Computed values

When InGaZnO4 (R3m) with P on 11.1% of the Ga sites (1.4×10²¹ cm⁻³) (crystal with Ga and Zn in separate layers, periodic array of neutral dopants, at the undoped r2SCAN lattice, site symmetry m, no spin-orbit coupling) is calculated with LAK on r2SCAN geometries (remark: not checked against measurements; another form is close in energy, and other methods may prefer it), the no. of mobile electrons per dopant atom is 2. We ran r2SCAN on r2SCAN+rVV10 geometries on HfS2 (P-3m1) with Br on 2.08% of the S sites (6.2×10²⁰ cm⁻³) (bulk layered crystal, periodic array of neutral dopants, at the undoped r2SCAN+rVV10 lattice, no spin-orbit coupling) (remark: not checked against measurements) and found that its no. of mobile electrons per dopant atom is 1. When lanthanum-doped cubic SrTiO3 (space group Pm-3m), 12.5% Sr-site substitution, 2.1×10²¹ cm⁻³ (regularly spaced neutral dopants, constrained to the pristine r2SCAN cell, no SO coupling) is calculated with TASK on r2SCAN geometries (remark: not checked against measurements; forms that distort the whole host were lower), the no. of mobile electrons per dopant atom is 1. We ran DFT (r2SCAN) on cubic BN (F-43m) with Sn on 1.56% of the B sites (1.3×10²¹ cm⁻³) (periodic array of neutral dopants, at the undoped r2SCAN lattice, no spin-orbit coupling) (remark: not checked against measurements) and found that its no. of mobile electrons per dopant atom is 1.